With r2SCAN meta-GGA, we obtain for intermetallic La3Rh4Ga4 [C2/m, monoclinic] an ε_2^inter(0.5 eV) of 79, an ε_2^inter(0.75 eV) of 61, an ε_2^inter(1 eV) of 36, an ε_2^inter(1.25 eV) of 30, an ε_2^inter(1.5 eV) of 23 and an ε_2^inter(2 eV) of 16.

Calculations on intermetallic La2Zn3In3 [Pmmm, orthorhombic] with r2SCAN meta-GGA yield a 450 nm reflectance of 64 %, a 550 nm reflectance of 71 %, a 633 nm reflectance of 73 % and a 650 nm reflectance of 74 %.

Calculations on cobalt(II) metaphosphate [C2/c, monoclinic] with r²SCAN+U yield an elastic constant C46 of -7.2 GPa.

With r²SCAN+rVV10, we obtain for H2O3Se [P212121, orthorhombic] a formation energy per atom of -0.9 eV atom⁻¹. In the lab, H2O3Se (P212121) shows a formation enthalpy of -125.35 kcal/mol (298 K).